DFT results

r²SCAN+rVV10 run on orthorhombic Ba1 H2 Rh1 (Cmcm, No. 63) finished: ħω_p (largest principal component) = 4.81 eV, plasma frequency spread Δωp (max − min) = 4.04 eV
r²SCAN+rVV10 run on tetragonal N4 Ru2 Y7 (I4/mmm, No. 139) finished: ħω_p (largest principal component) = 4.19 eV, plasma frequency spread Δωp (max − min) = 3.28 eV
r²SCAN+rVV10 run on hexagonal I1 La2 Os2 (P63/mmc, No. 194) finished: ħω_p (largest principal component) = 2.36 eV, intermediate plasma frequency ωp normalized to the smallest ωp = 1.7
r²SCAN+rVV10 run on trigonal As1 Nb4 P1 Te4 (P-3m1, No. 164) finished: ħω_p (largest principal component) = 3.83 eV, plasma frequency spread Δωp (max − min) = 3.22 eV
r²SCAN+rVV10 run on KIr2As2 (I4/mmm) finished: ħω_p (largest principal component) = 4.06 eV, plasma frequency spread Δωp (max − min) = 2.24 eV
r²SCAN+rVV10 run on orthorhombic Fe3 Ga1 Pt2 (Cmmm, No. 65) finished: ħω_p (largest principal component) = 5.90 eV, ω_p²(majority spin) − ω_p²(minority spin) = 12.3 eV²
r²SCAN+rVV10 run on tetragonal C1 Ir1 La1 (P4/mmm, No. 123) finished: ħω_p (largest principal component) = 9.03 eV, plasma frequency spread Δωp (max − min) = 5.61 eV
r²SCAN+rVV10 run on tetragonal O2 Tl3 Y2 (I4/mmm, No. 139) finished: ħω_p (largest principal component) = 6.54 eV, plasma frequency spread Δωp (max − min) = 5.85 eV
r²SCAN+rVV10 run on trigonal Cu4 La1 O1 P1 (P-3, No. 147) finished: ħω_p (largest principal component) = 2.78 eV, plasma frequency spread Δωp (max − min) = 1.71 eV
r²SCAN+rVV10 run on Pt2B (P63/mmc) finished: ħω_p (largest principal component) = 6.28 eV, plasma frequency spread Δωp (max − min) = 0.68 eV
r²SCAN+rVV10 run on Rb2CdIn4As (P4mm) finished: ħω_p (largest principal component) = 4.21 eV, plasma frequency spread Δωp (max − min) = 3.69 eV
r²SCAN+rVV10 run on tetragonal Al5 Cu8 Re2 (I4/mmm, No. 139) finished: ħω_p (largest principal component) = 6.53 eV, plasma frequency spread Δωp (max − min) = 4.58 eV
r²SCAN+rVV10 run on tetragonal As2 K1 Ru2 (I4/mmm, No. 139) finished: ħω_p (largest principal component) = 4.14 eV, plasma frequency spread Δωp (max − min) = 1.98 eV
r²SCAN+rVV10 run on orthorhombic Ca1 Li1 Si2 (Pnma, No. 62) finished: ħω_p (largest principal component) = 4.00 eV, plasma frequency spread Δωp (max − min) = 1.87 eV
r²SCAN+rVV10 run on monoclinic C2 Cl1 La2 (C2/c, No. 15) finished: ħω_p (largest principal component) = 4.44 eV, plasma frequency spread Δωp (max − min) = 3.91 eV
r²SCAN+rVV10 run on epsilon-TiO finished: ħω_p (largest principal component) = 1.97 eV, plasma frequency spread Δωp (max − min) = 0.06 eV